At the DFT (LDA) level, tetragonal Mg1 O6 Sn5 [P4mm] (+1.6% biaxial strain in the (001) plane, other dimensions held) shows a mean electron mass of 0.34 m_e.

At the WC level, Na2CO3 [P63/mmc] (+1.5% biaxial strain in the (0001) plane) shows a mean electron mass of 0.61 m_e.

At the DFT-PBEsol level, rhombohedral In1 N4 Sc3 [R3̄m] (-4.5% uniaxial strain along [0001], other dimensions held) shows a mean electron mass of 0.42 m_e.

At the GFN1-xTB (tight binding) level, trigonal S1 Se3 W2 [P3m1] (-3.6% biaxial strain in the (0001) plane) (remark: doubtful: it relaxed to a cell whose proportions differ from the given one's by over 8%) shows a mean electron mass of 0.43 m_e.

According to DFT-PBE, HfZr4O10 [R-3m] (at 6 GPa) has a mean electron mass of 0.86 m_e.

At the DFT (LDA) level, AlB3N2P2 [P-6m2] shows a mean electron mass of 0.35 m_e.

At the DFT-PBEsol level, rhombohedral Ca3 La1 O12 Ta3 [R3m] shows a mean electron mass of 0.74 m_e.

According to DFT-PBEsol, monoclinic Bi1 Mg1 O5 V1 [P2₁/c] (+2.4% biaxial strain in the (001) plane) (remark: doubtful) has a mean electron mass of 2.76 m_e.

According to PW91, YSc2In3N6 [C2/m] (+1.5% biaxial strain in the (010) plane) has a mean electron mass of 0.20 m_e.

At the DFT-PBE level, tetragonal Al1 Ba2 O6 Ta1 [P4/mmm] (on the lattice of Sr2AlTaO6) (remark: doubtful) shows a mean electron mass of 0.41 m_e.

At the GLLB-SC level, PbCd5S2Se4 [Cm] (+1.5% uniaxial strain along [010], other dimensions held) shows a mean electron mass of 0.22 m_e.

According to DFT-r2SCAN, orthorhombic Mo1 O9 W2 [Cmmm] (remark: doubtful) has a mean electron mass of 0.26 m_e.